| compound | symmetry | case | method | surface energy [J/m^2] |
|---|---|---|---|---|
| B20 PtAl | P213 | (201) surface | r²SCAN | 1.8 |
| CoC6N6H3 | P-31m | (10-10) surface, no spin | r²SCAN+rVV10 | 0.4 |
| AlO3Rb3 | C2/m | (11-1) face | r²SCAN | 0.3 |
| B3FeMn | Cmcm | (170) face | r²SCAN | 2.0 |